According to r2SCAN, orthorhombic LaFeO₃ [Imma] ((001) biaxial strain, ε = -1.6%) has a first-shell La bond distance (max.) of 3.278 angstrom and a lattice strain Δd/d0 of the (001) planes of 1.008 %.